First-principles data

* monoclinic HfO₂, In–vacancy defect pair (In_Hf–V_O), charge +2, spin 1/2, on the O site with 3 Hf at a mean 2.08 Å, about C1 symmetry, nucleus: Hf with 7 O at 2.04 to 2.27 Å, 2.27 Å from the atom with the most spin: DD-PBE0 on HSE06 geometries (remark: the isotropic part lacks core polarization) Hf-177 isotropic HFCC -16.9 MHz, ¹⁷⁷Hf anisotropic hyperfine parameter b (A∥ = a + 2b) -0.71 MHz